Computed values

interstitial F in the subsurface of Si-terminated C54-TiSi2(111), axes a < b < c, 1.5 F atoms/nm², most stable site up to 2.15 Å deep; r²SCAN+rVV10 on rescaled rev-vdW-DF2 geometries (remark: the same calculation in rev-vdW-DF2 missed its lab check on pure metals; the clean surface is partly reconstructed); absorption energy (F taken from gaseous HF minus ½ H2, negative if exothermic): 1.86 eV; energy relative to F on the surface: 3.10 eV
transition state for gas-phase addition of HI to MoO2Br2 to form MoO(OH)Br2I, on the singlet potential energy surface; ωB97X-D3(BJ); magnitude of the imaginary frequency: 1095 cm-1; total Hirshfeld charge on the first reactant's atoms: 0.16 e
amorphous-phase InGaZnO4, O atom (bonded to 1 In, 1 Ga and 2 Zn; 3.08 Å from the defect) at an O vacancy holding one H (charge +1; as H on metal; the missing O was bonded to 1 Ga and 2 Zn; nearest metals Ga at 1.7 Å, Zn at 2.2 Å, Zn at 2.3 Å, Ga at 3.2 Å and Ga at 3.4 Å); r2SCAN meta-GGA (remark: not checked against measurements; a learned potential made the glass; without the cell's charged background, about 0.2 eV higher per unit of positive charge; with the core hole its sign may differ); initial-state O 1s binding-energy shift (relative to its element's mean in the defect-free film): -0.04 eV; initial-state O 1s binding-energy shift (relative to the same atom without the defect): 0.18 eV
wurtzite AlN with 16.7% Y on the cation sublattice, the Y atoms filling neighboring basal planes in turn, variable-cell relaxation to zero stress, Al40Y8N48 supercell; r²SCAN+rVV10; mean Born effective charge of Al (perpendicular to c): 2.57 e; mean Born effective charge of Al (along c): 2.76 e; mean Born effective charge of Y (perpendicular to c): 3.36 e; mean Born effective charge of Y (along c): 2.74 e; mean Born effective charge of N (perpendicular to c): -2.70 e; mean Born effective charge of N (along c): -2.75 e
the reaction CCHCHCHCCHCHC* → CHCHCHC* + CCHCHC* on Rh(111); harmonic transition-state theory on rev-vdW-DF2 (remark: this method missed its lab check on barriers); log10 of the forward rate constant in s⁻¹ (200 °C): -0.4; log10 of the forward rate constant in s⁻¹ (300 °C): 2.1; log10 of the forward rate constant in s⁻¹ (400 °C): 3.9; log10 of the backward rate constant in s⁻¹ (300 °C, per site at unit coverages): 3.1
reaction Ru(CH2CHCHCH2)(PhEt)(g) + 11/2 O2(g) → Ru(s) + PhEt(g) + 4 CO2(g) + 3 H2O(g), PhEt: ethylbenzene; ωB97M-V with measured sublimation enthalpies (remark: this method missed its lab check); reaction enthalpy at 298 K: -25.56 eV
the aqueous cleavage of the Ge-O bond of Ge(OH)F2-OGe(OH)3 (a cluster model of GeO2) by H2O2 (keeping its O-O bond), 3 further explicit waters, etchant at 1 mol/L, associative path; PBE0-D3(BJ)/SMD//B3LYP-D4 (remark: this method missed its lab check; the change with temperature is unreliable); log10 of the Eyring rate per bond in s⁻¹ (80 °C, 1 mol/L of etchant): 6.2
wurtzite AlN containing 16.7 at.% lanthanum relative to total cations, (0001) layer biaxially strained by -2%, one Al40La8N48 quasirandom cell, no configurational averaging; DFT (PBEsol) (remark: the same calculation in r2SCAN+rVV10 missed its lab check); electromechanical coupling kt²: 2.6 %
gas-phase reaction e + RuI(CO)4 → CO⁺ + RuI(CO)3 + 2e; r²SCAN-D4//ωB97X-D3(BJ) (remark: not checked against measurements); thermochemical threshold energy at 0 K: 15.22 eV
IrAl(110) slab with one H atom substituted at the Al site 4.4 Å below its Al/Ir-terminated surface, H sits at the side of the vacancy, whose formation is included; rev-vdW-DF2 (remark: this method missed its lab check on pure metals); substitution energy (H taken from gaseous ½ H2, Al returned to solid Al): 2.80 eV
gaseous AsFCl2⁻, doublet, anion of: dichlorofluoroarsine; ωB97X-D3(BJ); zero-point energy: 0.094 eV
gas-phase dissociative electron attachment e⁻ + AcOMe → CH3OC(O)CH2⁻ + H, parent molecule: methyl acetate; PBE0-D3(BJ)//ωB97X-D3(BJ) (remark: not checked against measurements); thermochemical threshold energy at 0 K: 2.50 eV